Calculated properties

Within r²SCAN+U, FeO(OH) in Pmn21, no. 31 is found to have a compression modulus of 155 GPa. Experiment gives FeO(OH) (phase not stated) a bulk modulus of 111 GPa.
Within r2SCAN, Rb2Mn3Se4 in C222, no. 21 is found to have a net magnetization of 0.6 μB per atom.
HfS2Br2 in C2/m was studied in r²SCAN+rVV10, where its net magnetization equals 0.0 μB per atom.
Within PET-OMAD, anharmonic (SCPH), static frequency at 300 K (on a structure that the potential relaxed and DFT didn't), half-Heusler TiNiSi (temperature: 300) is found to have a lowest static optical phonon frequency at Γ (SCPH, ML potential, 300 K) of 297 cm-1.
Within PBE, NaNO3 in R3m is found to have a compression modulus of 22 GPa. In experiments on NaNO3 (R-3c), the bulk modulus is 25.8 GPa (298 K).
Within r2SCAN, Ba2HgSb2 in Cmc21, no. 36 is found to have an atomic volume of 38 Å³/atom.
CsSrBr3 in Pnma, no. 62 was studied in r²SCAN+rVV10, where its atomic volume equals 40 Å³/atom.
Within r2SCAN, YPtAs in P63/mmc, no. 194 is found to have a mass density of 9.84 g/cm3, an E_compound − E_competing phases of -28 meV per atom, an energy of cohesion of 5.60 eV per atom and a total DOS at the Fermi energy of 0.233 per eV per atom.